DFT results

Crystal  Symmetry  Case  Functional  Result
PdSi2P3  Imm2  with the lattice vectors of NiSi2P3  r2SCAN meta-GGA  DOS near EF (about ±0.2 eV) 0.120 states/eV per atom; direction-averaged ωp 2.286 eV; ρ × λ (directional average) 53.57 10⁻¹⁶ Ω m²
CuAl2  P2/m  -  WC  DOS near EF (about ±0.2 eV) 0.285 states/eV per atom
B2 RuAl  Pm-3m  -4.5% uniaxial strain along [111], other dimensions held  vdW-DF-cx  DOS near EF (about ±0.2 eV) 0.730 states/eV per atom; ⟨vF⟩ 5.903 10⁵ m/s; direction-averaged ωp 8.114 eV; in-plane Drude plasma frequency 8.057 eV; ħω_p,c 8.228 eV; ρ × λ (directional average) 5.452 10⁻¹⁶ Ω m²
Nb2W2CN  I-4m2  -  WC  DOS near EF (about ±0.2 eV) 0.401 states/eV per atom
WSi2C3  Imm2  -0.75% uniaxial strain along [001]  BEEF-vdW  DOS near EF (about ±0.2 eV) 0.444 states/eV per atom; strain energy 0.469 meV/atom; tension-positive uniaxial stress -1.709 GPa
GaIrMn  I4mm  with the lattice vectors of MnCoGa  HSE12s  DOS near EF (about ±0.2 eV) 0.181 states/eV per atom; spin polarization near the Fermi level 97.39 %; largest local magnetic moment (spin contribution) 4.465 Bohr magnetons
Sn2AuAg2  P3m1  -  r2SCAN+SOC  DOS near EF (about ±0.2 eV) 0.335 states/eV per atom
In2Ir2YMg  P-3m1  -  DFT-LDA  DOS near EF (about ±0.2 eV) 0.407 states/eV per atom
Mo2HfSiC4  P3m1  -  r2SCAN+SOC  DOS near EF (about ±0.2 eV) 0.203 states/eV per atom
Mn2C  I4/mcm  -  PBEsol+SOC  DOS near EF (about ±0.2 eV) 1.248 states/eV per atom; largest local magnetic moment (spin contribution) 0.554 Bohr magnetons; magnitude of the largest atomic orbital magnetic moment 0.005 Bohr magnetons
ZrSi2  Cmcm  -1% (001) biaxial strain  r2SCAN+rVV10  DOS near EF (about ±0.2 eV) 0.205 states/eV per atom; strain energy 2.711 meV/atom; average in-plane normal stress (+ tensile, − compressive) -2.682 GPa
Cu3SrBaO5  Amm2  -2% (001) biaxial strain  r2SCAN+rVV10  DOS near EF (about ±0.2 eV) 0.311 states/eV per atom; strain energy 5.898 meV/atom; average in-plane normal stress (+ tensile, − compressive) -3.354 GPa
PtPd5Ta4  Cmmm  -  DFT-LDA  DOS near EF (about ±0.2 eV) 0.668 states/eV per atom
SnRhSr  P4/nmm  under uniaxial strain of +3% in the [110] direction, other dimensions fixed  HSE06 hybrid DFT  DOS near EF (about ±0.2 eV) 0.670 states/eV per atom; strain energy 8.536 meV/atom; tension-positive uniaxial stress 2.516 GPa
SnGaZr4C2  P-6m2  -  r2SCAN meta-GGA  DOS near EF (about ±0.2 eV) 0.284 states/eV per atom
MoNbTiSi5  P4/mmm  with the lattice vectors of TiNbMoAl5  HSE06 hybrid DFT  DOS near EF (about ±0.2 eV) 0.836 states/eV per atom
Rh3Ca2As  R-3m  -  r2SCAN+rVV10  DOS near EF (about ±0.2 eV) 0.479 states/eV per atom
GaNiLa2  Amm2  -  r2SCAN meta-GGA  DOS near EF (about ±0.2 eV) 0.955 states/eV per atom; ⟨vF⟩ 2.863 10⁵ m/s
CuNbTi2  Fm-3m  -  HISS+SOC  DOS near EF (about ±0.2 eV) 0.755 states/eV per atom; ⟨vF⟩ 3.316 10⁵ m/s
V4C2AsSe  P-6m2  -  BEEF-vdW  DOS near EF (about ±0.2 eV) 0.735 states/eV per atom
ordered Al0.5Ga0.5Pd  Cmcm  with the lattice vectors of MgPd2Ga  LDA (VWN)  DOS near EF (about ±0.2 eV) 0.363 states/eV per atom
GaZnTi2  P4/mmm  -  DFT (PBEsol)  DOS near EF (about ±0.2 eV) 0.897 states/eV per atom; ⟨vF⟩ 2.908 10⁵ m/s; Hill shear modulus 59.00 GPa; Young's modulus (Voigt–Reuss–Hill average) 153.3 GPa; C11 184.8 GPa; C12 80.61 GPa
CoNiZnSn  I-4m2  on the lattice of CoNiZnGe  r2SCAN meta-GGA  DOS near EF (about ±0.2 eV) 0.491 states/eV per atom; ⟨vF⟩ 4.891 10⁵ m/s; largest local magnetic moment (spin contribution) 0.000 Bohr magnetons
Ba2AgCuAl6  R-3m  -  DFT (PBEsol)  DOS near EF (about ±0.2 eV) 0.364 states/eV per atom; Hill shear modulus 29.69 GPa; Young's modulus (Voigt–Reuss–Hill average) 75.76 GPa; C11 109.1 GPa; C12 37.38 GPa; C13 28.69 GPa
TaZrSeTe3  P3m1  -  rev-vdW-DF2  DOS near EF (about ±0.2 eV) 0.530 states/eV per atom
Ga2PN  P4/mmm  +1.2% (001) biaxial strain  r2SCAN meta-GGA  DOS near EF (about ±0.2 eV) 0.425 states/eV per atom; ⟨vF⟩ 5.108 10⁵ m/s; strain energy 3.304 meV/atom; average in-plane normal stress (+ tensile, − compressive) 3.152 GPa
InMo4GeC2  P-6m2  -  DFT (PBEsol)  DOS near EF (about ±0.2 eV) 0.518 states/eV per atom; Hill shear modulus 95.56 GPa; Young's modulus (Voigt–Reuss–Hill average) 248.6 GPa; C11 317.9 GPa; C12 126.2 GPa; C13 165.4 GPa
Zn2AgLa  R3m  -  vdW-DF-C09  DOS near EF (about ±0.2 eV) 0.783 states/eV per atom; ⟨vF⟩ 3.680 10⁵ m/s
Cu2CdSnSeSTe2  Cm  -  SCAN  DOS near EF (about ±0.2 eV) 0.042 states/eV per atom
AlZn2Ag  Pmmn  with the lattice vectors of CuZn2Al  r2SCAN meta-GGA  DOS near EF (about ±0.2 eV) 0.179 states/eV per atom
NbPt3  Pm-3m  -  r2SCAN meta-GGA  DOS near EF (about ±0.2 eV) 1.291 states/eV per atom; ⟨vF⟩ 2.614 10⁵ m/s
VS  Pnma  under biaxial strain of +1% in the (001) plane, other dimensions fixed  r2SCAN meta-GGA  DOS near EF (about ±0.2 eV) 0.903 states/eV per atom; strain energy 2.887 meV/atom; average in-plane normal stress (+ tensile, − compressive) 2.926 GPa